Relaxed structures from a DFT study of interstitial O near the interface of Al2O3 on 4H-SiC(0001)

They can include metastable forms and reference structures, such as a clean host or a free molecule. Learned potentials proposed many of the starting structures, and made any amorphous part.

A periodic cell (Al50C75H4O82Si75, charge +2), relaxed in r2SCAN:
286
Lattice="11.0974 0 0 -0.4268 11.0892 0 0.2194 0.2714 24.2736" pbc="T T T"
C 8.164 0.745 0.119
C 0.049 0.069 0.244
C 10.318 3.055 0.218
C 7.317 3.706 0.218
C 4.303 4.421 0.225
C 0.51 8.148 0.198
C 5.628 9.508 0.211
C 5.195 1.47 0.278
C 2.199 2.389 0.32
C 6.473 6.61 0.252
C 8.731 8.856 0.267
C 1.312 5.225 0.378
C 9.471 5.936 0.434
O 3.566 7.232 0.633
Si 6.486 0.195 0.826
Si 8.601 2.473 0.797
Si 6.959 8.333 0.821
Si 3.476 1.123 0.861
Si 0.462 1.827 0.85
Si 5.638 3.213 0.86
Si 7.745 5.395 0.92
Si 4.836 6.043 0.919
Si 1.719 6.942 0.929
Si 0.81 9.847 0.863
Si 8.996 10.642 0.859
Si 2.645 4.038 1.023
Si 9.947 7.634 1.008
Si 4.116 8.873 1.037
Si 10.712 4.7 1.072
C 6.487 0.231 2.728
C 3.48 0.975 2.727
C 0.509 1.754 2.749
C 8.615 2.466 2.727
C 6.946 8.372 2.739
C 0.96 9.877 2.733
C 5.628 3.201 2.758
C 7.761 5.412 2.804
C 4.799 6.135 2.793
C 1.786 6.908 2.793
C 3.935 9.089 2.82
C 9.042 10.613 2.753
C 2.638 3.973 2.856
C 10.74 4.688 2.893
C 9.919 7.65 2.851
Si 1.776 0.515 3.394
Si 9.889 1.252 3.395
Si 6.916 1.963 3.382
Si 3.934 2.719 3.421
Si 6.07 4.91 3.447
Si 8.197 7.141 3.437
Si 5.255 7.859 3.443
Si 2.208 8.63 3.435
Si 10.32 9.39 3.419
Si 7.342 10.102 3.399
Si 4.365 10.848 3.392
Si 0.928 3.454 3.47
Si 9.021 4.175 3.451
Si 3.085 5.689 3.465
Si 0.083 6.418 3.489
C 1.785 0.507 5.285
C 9.896 1.252 5.292
C 6.908 1.973 5.283
C 3.925 2.715 5.303
C 0.935 3.458 5.338
C 9.033 4.193 5.33
C 6.055 4.934 5.324
C 3.073 5.691 5.336
C 8.19 7.158 5.32
C 5.213 7.892 5.318
C 2.211 8.638 5.312
C 10.33 9.393 5.302
C 7.335 10.109 5.291
C 4.344 10.853 5.281
C 0.088 6.421 5.351
Si 6.481 0.252 5.926
Si 3.491 0.994 5.931
Si 0.504 1.733 5.944
Si 8.606 2.47 5.944
Si 5.638 3.207 5.94
Si 9.898 7.664 5.95
Si 3.924 9.132 5.943
Si 0.935 9.876 5.943
Si 9.039 10.619 5.932
Si 2.645 3.953 5.952
Si 10.745 4.689 5.965
Si 7.762 5.433 5.957
Si 4.784 6.171 5.965
Si 1.791 6.916 5.973
Si 6.916 8.393 5.957
C 6.468 0.254 7.81
C 3.49 1.003 7.811
C 0.507 1.737 7.824
C 8.599 2.477 7.827
C 5.636 3.225 7.82
C 2.645 3.96 7.829
C 10.745 4.697 7.839
C 7.766 5.449 7.828
C 4.779 6.184 7.842
C 1.789 6.916 7.846
C 9.895 7.673 7.82
C 6.902 8.398 7.835
C 3.915 9.139 7.831
C 0.937 9.871 7.823
C 9.034 10.622 7.813
Si 5.201 1.499 8.444
Si 8.163 0.75 8.457
Si 2.218 2.236 8.459
Si 10.31 2.964 8.456
Si 7.34 3.739 8.472
Si 4.354 4.456 8.46
Si 1.359 5.187 8.472
Si 9.47 5.952 8.466
Si 6.491 6.671 8.487
Si 3.495 7.416 8.481
Si 0.503 8.146 8.471
Si 8.607 8.899 8.465
Si 5.621 9.624 8.486
Si 2.637 10.379 8.471
Si 10.748 11.099 8.45
C 5.198 1.521 10.316
C 10.294 2.959 10.339
C 4.35 4.459 10.348
C 9.484 5.977 10.333
C 8.598 8.914 10.34
C 10.748 11.092 10.331
C 8.136 0.752 10.354
C 2.219 2.251 10.364
C 7.347 3.77 10.38
C 1.355 5.179 10.369
C 6.493 6.672 10.372
C 3.482 7.417 10.379
C 0.509 8.141 10.364
C 5.602 9.621 10.392
C 2.632 10.398 10.377
Si 0.499 1.735 10.923
Si 8.572 2.476 10.917
Si 5.647 3.241 10.928
Si 9.019 10.635 10.931
Si 6.42 0.261 11.009
Si 3.508 1.044 10.981
Si 2.644 3.976 10.954
Si 10.72 4.705 10.959
Si 4.788 6.188 10.972
Si 1.775 6.892 10.979
Si 9.884 7.699 10.985
Si 6.898 8.396 11.022
Si 3.892 9.14 10.995
Si 0.926 9.863 10.97
Si 7.818 5.511 11.056
H 0.535 1.686 12.399
O 10.628 4.676 12.544
H 4.749 6.157 12.463
O 6.175 0.299 12.636
O 8.437 2.433 12.576
O 5.636 3.199 12.6
O 2.777 4.005 12.632
O 1.854 6.853 12.645
O 9.778 7.891 12.638
O 6.936 8.267 12.62
O 0.898 9.685 12.621
O 9.106 10.741 12.566
O 3.638 1.152 12.661
O 8.059 5.667 12.692
O 3.728 9.248 12.657
Al 4.238 10.84 13.505
Al 4.043 2.95 13.557
Al 8.153 7.44 13.582
Al 9.356 4.174 13.659
Al 2.035 8.5 13.686
Al 10.193 9.463 13.696
Al 9.569 1.082 13.764
Al 6.92 2.408 13.78
Al 2.548 5.462 13.909
O 10.326 2.665 14.136
O 10.486 11.152 14.453
O 7.961 1.067 14.623
O 7.747 3.806 14.613
O 8.743 8.926 14.629
O 5.143 2.012 14.655
O 3.94 4.465 14.694
O 2.723 10.177 14.678
O 2.852 7.129 14.75
O 0.5 8.787 14.804
Al 1.098 11.075 14.909
O 2.03 1.698 14.951
O 1.271 4.596 14.958
Al 0.705 2.842 15.057
O 9.752 5.3 15.054
O 5.103 10.573 15.217
O 7.609 6.874 15.253
Al 7.907 5.191 15.732
Al 6.676 11.257 15.809
Al 0.14 5.561 15.941
Al 3.81 9.666 16.146
Al 4.703 1.386 16.241
Al 8.163 8.442 16.224
Al 4.422 4.449 16.377
Al 2.859 7.213 16.501
O 10.922 2.426 16.627
Al 0.385 8.674 16.616
O 6.197 4.447 16.729
O 0.987 6.933 16.691
O 0.602 10.663 16.666
O 4.551 8.038 16.765
O 6.346 1.425 16.918
O 7.401 10.083 16.89
O 2.341 8.919 17.009
O 3.988 2.831 17.063
O 9.721 8.518 17.193
O 3.507 11.136 17.22
O 8.828 5.128 17.33
O 3.244 5.582 17.268
Al 0.197 0.957 17.494
Al 6.803 3.011 17.65
O 0.282 4.742 17.578
Al 9.951 3.626 17.681
O 7.304 7.532 17.722
O 8.472 2.625 17.961
Al 1.878 10.486 18.03
Al 5.629 7.861 18.15
O 1.768 1.195 18.349
Al 1.809 5.216 18.322
Al 8.663 6.566 18.358
Al 3.185 2.238 18.502
O 9.653 11.291 18.565
O 0.6 9.148 18.699
Al 7.113 10.369 18.663
O 5.503 9.583 18.784
Al 9.87 9.188 19.011
O 10.449 2.789 19.242
O 2.282 3.649 19.168
O 6.205 3.562 19.332
O 4.564 1.464 19.425
Al 9.071 1.546 19.355
O 7.314 0.865 19.529
O 5.36 6.533 19.468
O 9.816 7.337 19.47
Al 4.366 10.772 19.454
O 8.147 9.369 19.629
O 1.568 6.355 19.701
O 2.644 10.444 19.662
O 8.128 5.598 19.77
Al 1.548 8.151 19.828
Al 6.474 5.2 19.924
Al 0.854 2.986 20.023
O 3.308 8.217 20.26
Al 5.874 2.2 20.444
Al 9.344 6.347 20.948
Al 4.322 7 20.875
O 1.324 1.569 20.986
O 10.165 9.781 20.959
O 9.508 1.23 21.182
O 0.611 4.23 21.223
O 4.613 10.533 21.25
O 1.328 8.914 21.446
Al 8.466 9.224 21.425
Al 2.896 9.773 21.36
Al 11.053 0.38 21.451
O 4.378 2.837 21.528
Al 1.42 5.823 21.48
O 3.345 5.681 21.662
O 8.123 7.445 21.7
O 7.121 2.37 21.812
O 6.37 5.167 21.781
O 10.931 6.844 21.767
Al 2.86 1.852 21.877
O 5.474 7.87 21.939
O 9.176 4.73 22.037
O 7.203 10.344 22.025
Al 8.175 0.947 22.363
Al 7.604 3.982 22.522
Al -0.025 8.532 22.516
Al 5.588 9.635 22.454
O 2.882 0.279 22.627
Al 3.983 4.269 22.62
Al 6.737 6.817 22.57
Al 10.765 4.234 22.747
O 3.39 9.089 22.975
O 2.583 3.035 23.15
O 9.374 9.058 23.124
O -0.191 11.333 23.111
O 1.168 5.312 23.254
H 5.423 1.766 23.456
H 9.73 6.27 23.621
C 2.684 11.059 23.976
C 3.203 9.808 24.057

A periodic cell (Al50C75H4O82Si75, charge +1, net moment 1 μB), relaxed in r2SCAN:
286
Lattice="11.0974 0 0 -0.4268 11.0892 0 0.2194 0.2714 24.2736" pbc="T T T"
C 8.166 0.788 0.115
C 10.286 3.041 0.222
C 7.293 3.727 0.223
C 4.267 4.474 0.203
C 6.528 6.632 0.232
C 0.297 8.217 0.188
C 5.61 9.651 0.159
C 2.574 10.441 0.197
C 0.038 0.073 0.286
C 5.158 1.514 0.306
C 8.626 8.907 0.253
C 2.202 2.336 0.364
C 1.224 5.162 0.364
C 9.45 5.951 0.434
O 3.985 7.509 0.527
Si 1.488 6.962 0.732
Si 6.493 0.278 0.803
Si 8.583 2.494 0.799
Si 6.886 8.399 0.795
Si 0.442 1.822 0.873
Si 5.599 3.253 0.862
Si 7.749 5.415 0.914
Si 4.912 6.088 0.896
Si 3.998 9.292 0.876
Si 0.848 9.875 0.851
Si 8.981 10.67 0.857
Si 3.472 1.055 0.954
Si 2.613 4.049 1.014
Si 9.833 7.688 0.999
Si 10.659 4.685 1.057
C 6.465 0.283 2.721
C 8.591 2.504 2.731
C 1.763 6.956 2.67
C 6.903 8.424 2.714
C 3.891 9.189 2.732
C 0.909 9.909 2.745
C 3.464 1.039 2.803
C 0.485 1.786 2.768
C 5.599 3.248 2.762
C 2.613 4.008 2.848
C 7.734 5.448 2.8
C 4.776 6.184 2.759
C 9.867 7.69 2.843
C 9.014 10.652 2.753
C 10.712 4.718 2.882
Si 1.75 0.54 3.406
Si 9.864 1.286 3.396
Si 6.89 2.008 3.379
Si 3.907 2.769 3.436
Si 8.996 4.214 3.448
Si 6.04 4.957 3.436
Si 3.046 5.744 3.396
Si 0.063 6.462 3.432
Si 8.154 7.184 3.422
Si 5.196 7.934 3.371
Si 2.181 8.675 3.365
Si 10.294 9.427 3.411
Si 7.313 10.149 3.383
Si 4.339 10.902 3.405
Si 0.905 3.491 3.462
C 1.761 0.541 5.296
C 9.871 1.288 5.295
C 6.883 2.014 5.284
C 3.903 2.762 5.316
C 0.913 3.494 5.333
C 9.009 4.23 5.328
C 6.028 4.976 5.315
C 3.044 5.734 5.292
C 0.067 6.461 5.314
C 8.157 7.196 5.308
C 5.179 7.939 5.271
C 2.192 8.671 5.271
C 10.301 9.427 5.298
C 7.311 10.149 5.282
C 4.326 10.891 5.291
Si 6.461 0.289 5.923
Si 3.469 1.033 5.928
Si 0.482 1.769 5.939
Si 8.583 2.507 5.939
Si 5.614 3.25 5.937
Si 2.622 4.001 5.936
Si 10.726 4.73 5.945
Si 7.735 5.472 5.944
Si 4.752 6.218 5.929
Si 1.769 6.956 5.938
Si 9.873 7.698 5.926
Si 6.881 8.431 5.93
Si 3.897 9.166 5.92
Si 0.914 9.903 5.923
Si 9.015 10.652 5.924
C 6.451 0.287 7.808
C 3.472 1.037 7.811
C 0.489 1.77 7.821
C 8.58 2.51 7.825
C 5.618 3.26 7.819
C 2.625 3.999 7.82
C 10.727 4.732 7.826
C 7.744 5.481 7.819
C 4.755 6.22 7.818
C 1.769 6.948 7.823
C 9.874 7.701 7.804
C 6.877 8.431 7.817
C 3.894 9.17 7.817
C 0.919 9.898 7.811
C 9.014 10.653 7.808
Si 5.183 1.532 8.44
Si 10.293 2.997 8.445
Si 4.335 4.492 8.447
Si 8.586 8.927 8.448
Si 10.732 11.126 8.439
Si 8.147 0.781 8.453
Si 2.201 2.271 8.45
Si 7.322 3.771 8.466
Si 1.34 5.222 8.46
Si 9.45 5.983 8.453
Si 6.467 6.704 8.468
Si 3.472 7.447 8.462
Si 0.484 8.174 8.454
Si 5.6 9.655 8.472
Si 2.617 10.408 8.46
C 5.184 1.547 10.313
C 10.28 2.986 10.328
C 4.337 4.487 10.341
C 9.468 6.001 10.323
C 8.582 8.937 10.328
C 10.736 11.115 10.323
C 8.123 0.777 10.353
C 2.207 2.28 10.361
C 7.332 3.796 10.377
C 1.34 5.206 10.364
C 6.475 6.7 10.356
C 3.464 7.444 10.364
C 0.494 8.164 10.351
C 5.587 9.648 10.383
C 2.617 10.423 10.37
Si 0.485 1.76 10.912
Si 8.561 2.503 10.911
Si 5.633 3.267 10.927
Si 10.704 4.728 10.948
Si 9.008 10.657 10.922
Si 6.407 0.287 11.003
Si 3.494 1.068 10.975
Si 2.633 4.003 10.952
Si 7.799 5.538 11.044
Si 4.771 6.217 10.959
Si 1.76 6.918 10.974
Si 9.87 7.722 10.971
Si 6.883 8.42 11.012
Si 3.878 9.165 10.982
Si 0.913 9.883 10.963
H 0.52 1.708 12.387
O 10.609 4.683 12.533
H 4.735 6.19 12.451
O 6.169 0.322 12.635
O 8.436 2.458 12.572
O 5.626 3.208 12.601
O 2.78 4.021 12.633
O 1.847 6.874 12.641
O 9.769 7.904 12.627
O 6.928 8.288 12.612
O 3.727 9.265 12.646
O 0.89 9.69 12.613
O 9.104 10.75 12.559
O 3.631 1.166 12.658
O 8.03 5.697 12.679
Al 4.23 10.853 13.506
Al 4.04 2.941 13.563
Al 8.141 7.439 13.568
Al 9.362 4.144 13.655
Al 2.038 8.504 13.684
Al 10.19 9.463 13.693
Al 9.579 1.069 13.768
Al 6.916 2.399 13.773
Al 2.551 5.45 13.921
O 10.337 2.65 14.129
O 10.482 11.14 14.46
O 7.968 1.055 14.613
O 7.751 3.796 14.608
O 8.734 8.921 14.624
O 5.149 1.996 14.654
O 3.943 4.441 14.715
O 2.857 7.113 14.749
O 2.731 10.162 14.677
O 0.509 8.815 14.808
O 2.034 1.672 14.944
Al 1.092 11.047 14.939
O 1.274 4.57 14.957
O 9.766 5.274 15.042
Al 0.713 2.813 15.059
O 7.626 6.853 15.246
O 5.105 10.575 15.227
Al 7.946 5.172 15.731
Al 6.699 11.233 15.804
Al 0.144 5.525 15.957
Al 4.74 1.346 16.246
Al 8.168 8.415 16.221
Al 3.81 9.644 16.152
Al 4.445 4.41 16.398
Al 2.85 7.181 16.507
O 10.932 2.386 16.62
Al 0.389 8.657 16.624
O 0.973 6.92 16.656
O 0.613 10.663 16.699
O 6.225 4.415 16.756
O 4.553 8.012 16.775
O 6.393 1.408 16.916
O 7.395 10.048 16.89
O 2.342 8.892 17.004
O 4.03 2.785 17.086
O 9.722 8.494 17.182
O 3.497 11.115 17.211
O 8.889 5.102 17.32
O 3.25 5.546 17.276
Al 0.222 0.96 17.561
O 0.336 4.695 17.589
Al 6.836 2.981 17.687
Al 10.015 3.582 17.719
O 7.312 7.488 17.713
O 8.514 2.638 18.059
Al 1.89 10.441 18.064
Al 5.637 7.814 18.16
O 1.804 1.159 18.414
Al 1.859 5.123 18.37
Al 8.679 6.532 18.353
Al 3.267 2.155 18.536
O 9.666 11.215 18.568
O 0.601 9.094 18.693
Al 7.113 10.336 18.666
O 5.511 9.534 18.809
Al 9.873 9.159 18.999
O 10.603 2.623 19.204
O 2.368 3.573 19.2
O 4.637 1.344 19.433
Al 9.122 1.483 19.386
O 6.191 3.514 19.355
O 7.366 0.824 19.539
O 5.38 6.486 19.469
O 9.832 7.3 19.458
Al 4.344 10.647 19.543
O 8.149 9.317 19.614
O 1.555 6.293 19.701
O 2.635 10.334 19.707
O 8.15 5.547 19.751
Al 1.543 8.104 19.845
Al 6.494 5.157 19.928
Al 0.991 2.815 20.069
O 3.297 8.11 20.28
Al 5.895 2.138 20.469
Al 9.374 6.298 20.936
Al 4.348 6.927 20.903
O 10.159 9.737 20.967
O 1.465 1.398 21.069
O 9.57 1.202 21.2
O 0.627 4.112 21.197
O 4.568 10.385 21.312
Al 8.458 9.197 21.408
Al 11.096 0.308 21.49
Al 1.428 5.727 21.466
O 1.284 8.875 21.453
Al 2.902 9.582 21.521
O 4.407 2.646 21.596
O 3.373 5.542 21.595
O 8.173 7.406 21.684
O 7.162 2.345 21.808
O 6.41 5.14 21.772
O 10.945 6.789 21.768
O 5.555 7.841 21.904
O 9.196 4.677 22.021
O 7.214 10.356 21.971
Al 2.96 1.533 22.101
Al 8.213 0.937 22.373
Al 7.619 3.957 22.529
Al -0.087 8.511 22.522
Al 5.658 9.611 22.459
Al 3.946 4.142 22.613
Al 6.791 6.783 22.562
Al 10.775 4.139 22.724
O 3.358 8.571 22.948
O 2.724 11.046 22.947
O 0.323 0.288 23.138
O 9.291 9.112 23.113
O 2.608 2.888 23.177
O 1.171 5.186 23.224
H 5.365 1.786 23.485
H 9.713 6.265 23.62
C 3.124 7.66 23.851

A periodic cell (Al50C75H4O82Si75), relaxed in r2SCAN:
286
Lattice="11.0974 0 0 -0.4268 11.0892 0 0.2194 0.2714 24.2736" pbc="T T T"
C 8.178 0.824 0.123
C 10.332 3.103 0.235
C 7.306 3.79 0.2
C 0.45 8.226 0.196
C 5.597 9.657 0.207
C 0.063 0.111 0.29
C 5.18 1.477 0.327
C 1.323 5.267 0.347
C 6.602 6.804 0.278
C 8.717 8.973 0.277
C 2.574 10.514 0.306
C 2.17 2.309 0.358
C 9.482 6.005 0.423
C 3.425 7.671 0.376
Si 6.498 0.273 0.82
Si 8.605 2.556 0.788
Si 5.623 3.216 0.813
Si 4.852 6.537 0.813
Si 6.961 8.499 0.826
Si 0.443 1.846 0.901
Si 2.612 4.024 0.945
Si 7.749 5.499 0.912
Si 1.723 7.052 0.876
Si 0.872 9.915 0.889
Si 9.017 10.726 0.857
Si 3.48 1.095 0.98
Si 10.727 4.77 1.045
Si 9.93 7.728 0.987
Si 3.925 9.324 0.959
C 6.48 0.326 2.742
C 8.604 2.55 2.724
C 5.606 3.292 2.731
C 4.755 6.255 2.692
C 6.925 8.487 2.744
C 3.474 1.084 2.827
C 0.492 1.824 2.789
C 2.628 4.042 2.808
C 7.748 5.499 2.793
C 1.756 6.994 2.779
C 9.892 7.731 2.844
C 3.903 9.25 2.82
C 0.918 9.946 2.782
C 9.034 10.699 2.76
C 10.732 4.767 2.877
Si 1.76 0.58 3.423
Si 9.872 1.331 3.402
Si 6.899 2.058 3.367
Si 3.918 2.814 3.423
Si 9.009 4.26 3.431
Si 6.034 5.015 3.373
Si 3.052 5.779 3.39
Si 8.172 7.234 3.415
Si 5.204 7.996 3.381
Si 2.194 8.718 3.422
Si 10.306 9.466 3.424
Si 7.33 10.201 3.401
Si 4.354 10.951 3.436
Si 0.921 3.535 3.453
Si 0.069 6.503 3.464
C 1.767 0.577 5.311
C 9.876 1.326 5.301
C 6.889 2.058 5.277
C 3.908 2.802 5.31
C 0.922 3.533 5.33
C 9.017 4.268 5.318
C 6.028 5.019 5.277
C 3.055 5.763 5.292
C 0.065 6.494 5.339
C 8.168 7.234 5.306
C 5.187 7.972 5.281
C 2.196 8.71 5.313
C 10.305 9.461 5.312
C 7.32 10.191 5.296
C 4.335 10.938 5.316
Si 6.469 0.334 5.925
Si 3.475 1.075 5.932
Si 0.488 1.806 5.939
Si 8.587 2.547 5.931
Si 5.619 3.295 5.918
Si 2.63 4.035 5.935
Si 10.729 4.763 5.947
Si 7.736 5.508 5.924
Si 4.759 6.249 5.922
Si 1.774 6.984 5.945
Si 9.875 7.732 5.935
Si 6.89 8.466 5.928
Si 3.906 9.205 5.931
Si 0.916 9.94 5.939
Si 9.022 10.689 5.931
C 6.457 0.323 7.807
C 3.473 1.069 7.813
C 0.49 1.799 7.822
C 8.581 2.542 7.819
C 5.619 3.293 7.807
C 2.626 4.027 7.821
C 10.727 4.757 7.828
C 7.742 5.508 7.807
C 4.757 6.246 7.812
C 1.771 6.971 7.83
C 9.874 7.728 7.811
C 6.881 8.46 7.813
C 3.901 9.199 7.824
C 0.918 9.928 7.821
C 9.018 10.683 7.813
Si 8.151 0.812 8.446
Si 5.185 1.564 8.43
Si 2.2 2.299 8.449
Si 10.292 3.023 8.442
Si 4.336 4.519 8.444
Si 9.447 6.006 8.449
Si 8.587 8.954 8.446
Si 10.734 11.155 8.445
Si 7.319 3.799 8.46
Si 1.338 5.245 8.463
Si 6.467 6.731 8.458
Si 3.475 7.472 8.459
Si 0.483 8.199 8.456
Si 5.608 9.688 8.466
Si 2.619 10.435 8.457
C 8.127 0.8 10.34
C 5.181 1.57 10.3
C 10.277 3.003 10.322
C 4.333 4.508 10.341
C 9.46 6.015 10.321
C 6.469 6.722 10.343
C 0.487 8.181 10.349
C 8.579 8.954 10.322
C 10.735 11.135 10.329
C 2.204 2.298 10.357
C 7.325 3.812 10.376
C 1.332 5.221 10.368
C 3.462 7.462 10.357
C 5.596 9.678 10.371
C 2.615 10.44 10.36
Si 0.482 1.781 10.912
Si 8.561 2.519 10.902
Si 5.623 3.284 10.931
Si 2.629 4.019 10.948
Si 9.002 10.67 10.914
Si 6.413 0.319 10.984
Si 3.491 1.08 10.957
Si 10.692 4.741 10.952
Si 7.786 5.556 11.037
Si 4.768 6.239 10.955
Si 1.755 6.937 10.967
Si 9.86 7.735 10.964
Si 6.878 8.44 11.004
Si 3.888 9.185 10.962
Si 0.913 9.898 10.962
H 0.516 1.738 12.387
H 4.737 6.208 12.446
O 10.57 4.661 12.535
O 9.066 10.734 12.549
O 6.196 0.394 12.621
O 3.627 1.159 12.635
O 8.437 2.45 12.565
O 5.604 3.197 12.603
O 2.773 4.018 12.63
O 1.823 6.88 12.629
O 9.741 7.897 12.618
O 6.909 8.298 12.602
O 3.786 9.277 12.609
O 0.892 9.692 12.606
O 7.988 5.709 12.668
Al 4.255 10.841 13.483
Al 4.011 2.893 13.558
Al 8.099 7.417 13.56
Al 6.892 2.321 13.738
Al 9.34 4.08 13.658
Al 1.983 8.468 13.685
Al 10.145 9.421 13.697
Al 9.561 1.031 13.768
Al 2.54 5.398 13.938
O 10.319 2.605 14.147
O 10.471 11.102 14.421
O 7.956 1.005 14.611
O 5.115 1.904 14.627
O 7.715 3.742 14.587
O 8.68 8.894 14.624
O 2.701 10.111 14.594
O 3.922 4.366 14.733
O 2.86 7.055 14.729
O 0.444 8.724 14.763
O 2.025 1.653 14.892
Al 1.088 11.029 14.87
O 1.249 4.524 14.959
O 9.736 5.213 15.04
Al 0.698 2.773 15.073
O 5.147 10.428 15.128
O 7.6 6.801 15.235
Al 7.92 5.112 15.718
Al 6.675 11.152 15.78
Al 0.109 5.463 15.966
Al 3.81 9.571 16.05
Al 4.714 1.338 16.242
Al 8.127 8.353 16.224
Al 4.418 4.36 16.421
Al 2.817 7.125 16.488
O 10.944 2.335 16.646
O 0.946 6.854 16.621
Al 0.347 8.582 16.589
O 0.568 10.619 16.609
O 6.203 4.352 16.762
O 4.512 7.961 16.821
O 2.285 8.838 16.821
O 6.375 1.349 16.887
O 7.35 9.982 16.901
O 3.451 11.071 17.009
O 4.021 2.736 17.126
O 9.683 8.426 17.153
O 8.858 5.022 17.308
O 3.226 5.493 17.258
Al 0.219 0.876 17.556
O 0.311 4.657 17.611
Al 6.818 2.914 17.689
Al 10.004 3.525 17.744
O 7.275 7.402 17.712
Al 1.91 10.368 17.854
O 8.495 2.577 18.078
Al 5.611 7.725 18.2
O 1.834 1.016 18.375
Al 1.844 5.116 18.386
Al 8.629 6.435 18.355
O 9.631 11.187 18.547
Al 3.25 2.058 18.564
O 0.558 9.043 18.631
Al 7.101 10.266 18.683
O 5.536 9.42 18.887
Al 9.873 9.039 18.988
O 10.581 2.6 19.247
O 2.334 3.497 19.177
O 2.744 9.832 19.301
O 4.597 1.116 19.406
Al 9.119 1.425 19.401
O 6.128 3.414 19.363
O 9.799 7.207 19.42
O 5.331 6.417 19.518
O 7.333 0.767 19.556
O 1.644 6.387 19.631
O 8.155 9.256 19.617
Al 4.307 10.421 19.649
O 8.124 5.468 19.759
Al 6.464 5.077 19.941
Al 1.739 8.364 19.851
Al 0.969 2.801 20.108
Al 5.893 1.968 20.426
O 3.235 7.959 20.77
Al 9.411 6.269 20.93
O 10.155 9.651 20.947
O 1.445 1.292 20.983
Al 4.412 6.785 21.095
O 9.571 1.109 21.205
O 0.681 4.149 21.19
Al 1.513 5.79 21.385
Al 8.467 9.145 21.421
O 4.471 10.248 21.41
O 4.305 2.367 21.544
O 3.389 5.327 21.524
O 1.326 9.193 21.508
Al 10.681 11.297 21.49
O 11.037 6.859 21.705
O 8.258 7.36 21.745
O 7.157 2.31 21.792
O 6.46 5.12 21.765
O 5.694 7.826 21.86
O 9.259 4.671 22.014
O 7.217 10.32 21.984
Al 2.849 1.314 22.122
Al 2.99 9.299 22.064
Al 8.213 0.911 22.385
Al 3.791 3.844 22.474
Al 7.649 3.939 22.501
Al -0.017 8.532 22.513
Al 5.695 9.544 22.515
Al 6.838 6.747 22.622
Al 10.855 4.198 22.737
O 0.431 0.402 23.134
O 2.44 2.707 23.133
O 9.365 9.179 23.124
O 2.769 10.918 23.063
O 1.237 5.282 23.2
O 3.588 8.157 23.225
H 5.362 1.744 23.508
H 9.74 6.319 23.608
O 4.79 5.74 23.868
C 4.434 4.397 24.238
